DFT results

MACE-MPA-0 (machine-learned potential) gives Cr5Se6Ti in P-31m, No. 162 a Debye temperature (elastic) of 244.6 K.